Computed values

Q: What does r2SCAN meta-GGA give for BaNiSi3 [Cmcm, no. 63]?
A: The elastic constant (C44) is 78.7 GPa, the elastic constant (C55) is 36.6 GPa and the elastic constant (C66) is 68.8 GPa.

Task: estimate the r2SCAN+U+rVV10 result for Co(BF4)2 [C2/c].
Answer: other spins edge below the valence band top 0.89 eV and other spins edge above the conduction band bottom 2.16 eV

Task: estimate the r2SCAN+rVV10 result for C10H10Cl2N2O8 [P21/c, no. 14].
Answer: nearest neighbours (H–N) 1.02 Å, nearest neighbours (C–H) 1.08 Å, nearest neighbours (C–C) 1.38 Å and nearest neighbours (O–Cl) 1.45 Å

Q: What does r2SCAN+rVV10 give for Na2SrThSe4 [P2/m, no. 10]?
A: The calculated least direct gap with spin-orbit coupling is 2.25 eV.

Task: estimate the r2SCAN meta-GGA result for La5Rh3 [P-1].
Answer: mean Bader charge (La) 1.07 e and mean Bader charge (Rh) -1.78 e

Q: What does r2SCAN meta-GGA give for 121Sb Mössbauer spectroscopy of CrTi3Sb2(PO4)6 [P1, no. 1]?
A: The mean isomer shift against InSb is -6.97 mm/s.

Q: What does r2SCAN meta-GGA give for IrPd3Pt4 [I4/mmm, no. 139]?
A: The states at Fermi level with spin-orbit coupling is 1.45 per eV per atom.

Q: What does HSE06 hybrid DFT give for K2Fe(SeO4)2·2H2O [P-1]?
A: The calculated band gap is 3.13 eV.

Q: What does r2SCAN+rVV10 give for AgAu2F8 [P-1, no. 2]?
A: The mean Bader basin volume (Ag) is 15.2 Å³, the mean Bader basin volume (Au) is 16.8 Å³ and the mean Bader basin volume (F) is 13.5 Å³.

Task: estimate the r2SCAN meta-GGA result for ScZrTa2C4 [I4/mmm, no. 139].
Answer: unscreened plasma energy of free electrons 5.12 eV, least unscreened plasma energy over polarisations 5.04 eV, lowest plasmon 21.94 eV, sunlight absorbed by an opaque piece 53 %, daylight through a 10 nm film 34 % and width of hyperbolic range 0.00 eV

Q: What does r2SCAN+rVV10 give for Sn4Bi2Sb [R-3m]?
A: The field gradient Vzz (Bi) is 1.48 ×10²¹ V/m², the field gradient's asymmetry (Bi) is 0.00, the quadrupole coupling size (Bi) is 15.1 MHz and the highest NQR line (Bi) is 2.51 MHz.

Task: estimate the r2SCAN+SOC result for Rb2PbW3O12 [R-3m, no. 166].
Answer: valence spin splitting 0.00 meV, valence spin splitting coefficient α 0.00 eV Å, conduction spin splitting 0.00 meV and conduction spin splitting coefficient α 0.00 eV Å

Task: estimate the r2SCAN meta-GGA result for Mn2RhIr [I4/mmm, no. 139].
Answer: formation energy -0.44 eV/atom

Q: What does r2SCAN+rVV10 give for C12H12ClN3O5 [P-1, no. 2]?
A: The mean Bader charge (C) is 0.37 e, the mean Bader charge (H) is 0.12 e, the mean Bader charge (O) is -0.91 e, the mean Bader charge (N) is -0.37 e and the mean Bader charge (Cl) is -0.29 e.

Task: estimate the r2SCAN+rVV10 result for La4BiSeS2 [P2/m].
Answer: permittivity at 633 nm (ε1) 3.5 and permittivity at 633 nm (ε2) 4.1

Task: estimate the r2SCAN meta-GGA result for La3Ni3Ga [Cmcm, no. 63].
Answer: mean Bader basin volume (La) 23.7 Å³, mean Bader basin volume (Ni) 18.8 Å³ and mean Bader basin volume (Ga) 20.6 Å³

Q: What does r2SCAN meta-GGA give for SrMgBiH [P4/nmm, no. 129]?
A: The nearest neighbours (Sr–H) is 2.56 Å and the nearest neighbours (Mg–Bi) is 2.94 Å.

Task: estimate the r2SCAN+rVV10 result for Nb2IrTe6 [C2/m, no. 12].
Answer: reflectance (450 nm) 40 %, reflectance (550 nm) 35 %, reflectance (633 nm) 35 % and reflectance (650 nm) 35 %

Task: estimate the HSE06 hybrid DFT result for C6H5FN2O4 [Pc, no. 7].
Answer: calculated band gap 4.63 eV

Task: estimate the r2SCAN+rVV10 result for C12H9Br2IN2Zn [P-1, no. 2].
Answer: volume 13.0 Å³/atom

Q: What does r2SCAN meta-GGA give for PdSnAs2 [C2/m, no. 12]?
A: The states at the Fermi level per eV per atom of its element (Pd 4d) is 0.14, the states at the Fermi level per eV per atom of its element (Sn 5s) is 0.083, the states at the Fermi level per eV per atom of its element (Sn 5p) is 0.30, the states at the Fermi level per eV per atom of its element (As 4s) is 0.025 and the states at the Fermi level per eV per atom of its element (As 4p) is 0.27.

Q: What does r2SCAN meta-GGA give for Pd8AuSb2 [C2/m, no. 12]?
A: The calculated band gap is 0.00 eV.

Q: What does r2SCAN meta-GGA give for LiH2C5O4 [P-1, no. 2]?
A: The r2SCAN gap without the coupling is 3.33 eV.

Task: estimate the r2SCAN meta-GGA result for SrCa2Rh [Pnma].
Answer: field gradient Vzz (Sr) -4.59 ×10²¹ V/m², field gradient's asymmetry (Sr) 0.98, quadrupole coupling size (Sr) 33.8 MHz, highest NQR line (Sr) 5.17 MHz, field gradient Vzz (Ca) 2.70 ×10²¹ V/m² and field gradient's asymmetry (Ca) 0.32

Q: What does r2SCAN meta-GGA give for FeRhS4 [P21/c, no. 14]?
A: The volume is 14.3 Å³/atom.

Q: What does r2SCAN+rVV10 give for Sc5SnTe5 [C2/m, no. 12]?
A: The mean Bader basin volume (Sc) is 12.2 Å³, the mean Bader basin volume (Sn) is 38.0 Å³ and the mean Bader basin volume (Te) is 39.9 Å³.

Task: estimate the r2SCAN+U result for Ba2LaMoO6 [C2/m, no. 12].
Answer: electrons per atom (filled shells, Mo 4d) 3.4, band centre from the valence band top (filled shells, Mo 4d) -4.64 eV, electrons per atom (filled shells, O 2p) 4.9 and band centre from the valence band top (filled shells, O 2p) -3.16 eV

Q: What does r2SCAN meta-GGA give for Cu2HfSn [P63/mmc, no. 194]?
A: The unscreened plasma energy of free electrons is 2.98 eV, the lowest plasmon is 14.01 eV, the sunlight absorbed by an opaque piece is 48 %, the daylight through a 10 nm film is 16 %, the width of hyperbolic range is 0.00 eV and the mean interband ε2 from 800 to 2500 nm is 21.

Task: estimate the r2SCAN meta-GGA result for Y4IrAl3 [Pmm2, no. 25].
Answer: mean Bader charge (Y) 1.50 e, mean Bader charge (Ir) -3.08 e and mean Bader charge (Al) -0.97 e

Task: estimate the r2SCAN+U result for Rb2NaNiF6 [I4/mmm, no. 139].
Answer: quadrupole coupling size (Na) 1.73 MHz, highest NQR line (Na) 0.866 MHz, field gradient Vzz (Ni) 15.6 ×10²¹ V/m², field gradient's asymmetry (Ni) 0.00, quadrupole coupling size (Ni) 61.1 MHz and highest NQR line (Ni) 30.6 MHz

Q: What does r2SCAN meta-GGA give for HfNbMnFe [F-43m, no. 216]?
A: The formation energy is -0.01 eV/atom.

Task: estimate the r2SCAN+rVV10 result for C6H5F [P43212, no. 96].
Answer: electron mass (in the ab plane) 2.4 m_e